dissociation of adsorbed Ir(CH$_{2}$CHCHCH$_{2}$) into adsorbed Ir(CH$_{2}$CHCHCH) and H on Ir(100) by RPBE//rev-vdW-DF2 -> forward barrier E$_{a}$,fwd, referenced to the adsorbed reactant 0.65 eV
CHCHCCHCHCHCO* → CHCHCHCCHCH* + CO* on Rh(100) by r²SCAN+rVV10//rev-vdW-DF2 (remark: the same calculation in rev-vdW-DF2 missed its lab check) -> forward barrier E$_{a}$,fwd, referenced to the adsorbed reactant 0.98 eV
bond-breaking step MoO$_{2}$Cl$_{2}$* → MoOCl$_{2}$* + O* on aluminum-precovered molybdenum (110), 14.3 Al nm⁻², supercell area of 1.12 nm² by rev-vdW-DF2 (remark: this method missed its lab check on clean surfaces' barriers; it may split as it lands) -> forward barrier E$_{a}$,fwd, referenced to the adsorbed reactant 0.53 eV
reaction Ru(C2H5)(Cp)* → Ru(Cp)* + C2H5* on Ru(10-11) by rev-vdW-DF2 (remark: this method missed its lab check; an adsorbate's ring lies on the surface, and has nearly left its metal; the barrier may be too low, as DFT didn't follow the whole path; the barrier may be far too high, as the path may not begin at the reactant's lowest pose) -> forward barrier E$_{a}$,fwd, referenced to the adsorbed reactant 0.57 eV